DFT results

* MoMn2PtN (space group P4/mmm): r²SCAN imaginary part of the interband dielectric function at 0.5 eV 80, imaginary part of the interband dielectric function at 0.75 eV 47, imaginary part of the interband dielectric function at 1 eV 28, imaginary part of the interband dielectric function at 1.25 eV 23, imaginary part of the interband dielectric function at 1.5 eV 22, imaginary part of the interband dielectric function at 2 eV 16
* K2PbRh2O6 (space group C2/m, No. 12): r²SCAN E_hull 0.0 meV per atom, cohesive energy per atom 4.22 eV/atom, theoretical density 6.03 g cm⁻³, heat of formation with spin-orbit effects included -1.252 eV/atom
* Ca2PtGa3 (space group Cm, No. 8): r²SCAN (remark: metallic, and in good metals electrons carry most of the heat) Pugh's ductility index (B/G) 1.86, longitudinal wave speed c_L 4.21 km/s, transverse acoustic velocity 2.36 km/s, v_m 2.62 km/s, characteristic Debye temperature Θ 285 K, minimum phonon thermal conductivity 0.66 W/(m·K)
* Ca3Tl (space group Fm-3m, No. 225): r²SCAN CIELAB lightness L* 84, CIELAB a* 2, b* (CIELAB color) 0.00, CIELAB chroma 2
* CsZnRuF6 (space group Imma, No. 74): HSE calculated bandgap 2.68 eV
* AmIrIn (space group P-62m, No. 189): r²SCAN N(E_F) 0.79 per eV per atom
* TiO2 (space group P3_121, No. 152): r2SCAN shifted to the HSE06 gap refractive index at 589 nm (E ⊥ c) 1.87, refractive index n_c at 589 nm 1.88; vs lab value: TiO2 (phase not stated): refractive index = 2.58 (at 633 nm, in the basal plane, 298 K); TiO2 (rutile, P42/mnm): refractive index = 2.903 (single crystal, at 589 nm, along c)
* Y4Pd15Sb (space group P4/mmm, No. 123): r²SCAN 4d orbital population per Y atom (occupied states) 2.0, normalized first moment of the occupied Y 4d projected density of states about E_F -2.79 eV, 4d orbital population per Pd atom (occupied states) 9.4, normalized first moment of the occupied Pd 4d projected density of states about E_F -2.67 eV, 5s orbital population per Sb atom (occupied states) 1.6, normalized first moment of the occupied Sb 5s projected density of states about E_F -9.90 eV
* KHg2InSe4 (space group I222): r2SCAN+rVV10 nearest-neighbour bond length d(Hg–Se) 2.48 Å, nearest-neighbour bond length d(In–Se) 2.60 Å, nearest-neighbour bond length d(K–Se) 3.51 Å
* perovskite CaSnO3: r²SCAN 11 component of the elastic stiffness tensor in Voigt notation 303 GPa, 12 component of the elastic stiffness tensor in Voigt notation 102 GPa, 13 component of the elastic stiffness tensor in Voigt notation 121 GPa, 22 component of the elastic stiffness tensor in Voigt notation 284 GPa, 23 component of the elastic stiffness tensor in Voigt notation 101 GPa, 33 component of the elastic stiffness tensor in Voigt notation 265 GPa
* La3Ir3Si7 (space group Amm2, No. 38): r²SCAN ρ × λ (worst axis) 59.6 ×10⁻¹⁶ Ω m²
* Au3Sb2Te2 (space group P-1, No. 2): r2SCAN+rVV10 modulus of rigidity 12.8 GPa, Young's modulus 34.6 GPa, Poisson ratio (ν) 0.36, theoretical density 9.68 g cm⁻³, bulk modulus B 23.0 GPa, universal anisotropy index (5G_V/G_R + K_V/K_R − 6) 7.6
* ZnSb2 (space group P2_1/c, No. 14): r2SCAN+rVV10 compression modulus 47 GPa
* Ti2Cu2GeSiAs2 (space group P-4m2): r²SCAN reflectivity at 450 nm 50 %, reflectivity at 550 nm 49 %, reflectivity at 633 nm 48 %, reflectivity at 650 nm 49 %
* monoclinic SF6: r2SCAN+rVV10 ⟨V_Bader⟩(S) 2.6 Å^3, ⟨V_Bader⟩(F) 13.3 Å^3
* Zn5Ga4Al (space group Pmmn): r²SCAN average volume per atom 16.6 Å³ per atom